Compound	Case	Functional	Remark	Soft TO mode frequency for E ∥ a [cm^-1]	ω_soft (E ∥ b) [cm^-1]	Frequency of the c-polarised soft phonon [cm^-1]	Soft-mode dielectric strength normalised to the sum over all polar phonons (E ∥ a)	Soft-mode share of the b-axis lattice permittivity	Soft-mode fraction of the ionic dielectric tensor component ε_ion,cc
SrZrO3-based perovskite alloy with 1 Nb on the Zr sublattice and 1 N on the O sublattice per 8 formula units	stress-free P1 cell, most stable ordering found, pseudocubic frame with a ≤ b ≤ c	LDA	the same calculation in r2SCAN+rVV10 missed its lab check; the cell is polar, so this may be a frozen ferroelectric's response	118	200	213	0.13	0.12	0.12
Ruddlesden-Popper Ca4Zr3O10	(001) film at -2% biaxial strain, space group P21/c, the ideal Ruddlesden-Popper cell's axes a ≤ b	GGA-PBEsol	the same calculation in r2SCAN+rVV10 missed its lab check; the Ruddlesden-Popper cell can't hold tilts that may lower it; r2SCAN+rVV10 missed a lab check of how strain shifts anatase's soft mode	122	122	72	0.15	0.15	0.49
perovskite-phase BaTiO3 with 1 indium substituted for titanium and 1 hydrogen interstitial for every 8 formula units	stress-free P1 cell, most stable ordering found, pseudocubic frame with a ≤ b ≤ c	GGA-PBEsol	the same calculation in r2SCAN+rVV10 missed its lab check; the cell is polar, so this may be a frozen ferroelectric's response	124	134	156	0.36	0.19	0.24